Computed values

We ran r²SCAN shifted to the HSE06 gap on Cs2RbEuF6 [P21/c, #14] and found that its RI (long-wavelength limit) is 1.41, its high-frequency dielectric constant is 2.00, its optical constant n at 589 nm is 1.42, its birefringence Δn at long wavelengths is 0.002, its birefringence at a wavelength of 589 nm is 0.002 and its Abbe number is 120. When Ag7In4Ga [C2/m, #12] is calculated with DFT-r2SCAN, the E_form is -0.01 eV atom⁻¹. When CaIr2Zn4 [I4/mmm, #139] is calculated with DFT-r2SCAN, the λ at the reflectance dip is 440 nm and the reflectivity at the dip is 36 %. We ran DFT-r2SCAN on Ta6NbIr [Cmmm] and found that its mean net atomic charge of Ta from Bader analysis is 0.30 e, its mean net atomic charge of Nb from Bader analysis is 0.24 e and its mean net atomic charge of Ir from Bader analysis is -2.04 e.